{"formula": "(110)-oriented silicon with hydrogen surface termination outside the reaction site", "case": "band of the scissor of SiH2 bonded to Cl and Si (one mode per cell) at the reacting site after the step SiH2Cl2(g) → SiH2Cl* + Cl* (at two bonded surface atoms (bare Si and bare Si)), 1.3 nm² surface cell", "xc": "r²SCAN+rVV10", "remark": "the product may have lower forms", "wave number (harmonic) [cm-1]": 920, "harmonic wavenumber with deuterium substituted for hydrogen [cm-1]": 664}
{"formula": "α-cristobalite SiO2(101) with 4.9 single silanols per nm²", "case": "band of the torsion of OH bonded to Si (2 modes per cell) at the reacting site after the step O-H* + Hf(OMe)4 → O-Hf(OMe)3* + MeOH, 1.6 nm² cell", "xc": "DFT (PBEsol)", "remark": "such values missed their lab check in r2SCAN+rVV10; the product may have lower forms", "intensity-weighted band center in the harmonic approximation [cm-1]": 816}
{"formula": "NH₂/NH-terminated β-Si₃N₄(0001) (6.0 NH₂ nm⁻², 6.0 NH nm⁻²)", "case": "band of the antisymmetric Si-N stretch of NH bonded to two Si (one mode per cell) at the reacting site before the step N-H* + Hf(NMe2)4 → N-Hf(NMe2)3* + HNMe2, 1.5 nm² surface cell", "xc": "DFT (PBEsol)", "remark": "such values missed their lab check in r2SCAN+rVV10; less sure, as it couples to atoms that were held", "wave number (harmonic) [cm-1]": 930}
{"formula": "hydroxylated monoclinic HfO₂(1̄11) with terminal and bridging OH densities of 2.3 and 2.3 nm⁻² respectively", "case": "band of the bend of OH bonded to two Hf and Mo (the lower in wavenumber of 2 such; one mode per cell) at the reacting site after the step Mo(CO)6 → Mo(CO)5* + CO, 1.3 nm² surface cell", "xc": "r²SCAN+rVV10", "remark": "such values missed their lab check in r2SCAN+rVV10; the product may have lower forms", "wave number (harmonic) [cm-1]": 1129, "harmonic wavenumber with deuterium substituted for hydrogen [cm-1]": 815}
{"formula": "sapphire (Al₂O₃)", "case": "O-site C next to H in an interstitial position, charge -1, C1 symmetry, local vibrational mode: the 3rd highest of 4, an asymmetric Al-C-Al stretch", "xc": "r2SCAN meta-GGA", "remark": "its lab check passed, but had no case like this", "wave number within the harmonic approximation [cm-1]": 1028, "ω_harm (defect H → D) [cm-1]": 1012, "harmonic wavenumber ν̃ with the defect's carbon-12 atom replaced by carbon-13 [cm-1]": 1000}
{"formula": "4H-SiC", "sg": "P6₃mc", "case": "Si-site P next to H in an interstitial position, 4H polytype, charge 0, Cs symmetry, local vibrational mode: the 3rd highest of 5", "xc": "RPBE at r²SCAN's lattice", "wave number within the harmonic approximation [cm-1]": 1334}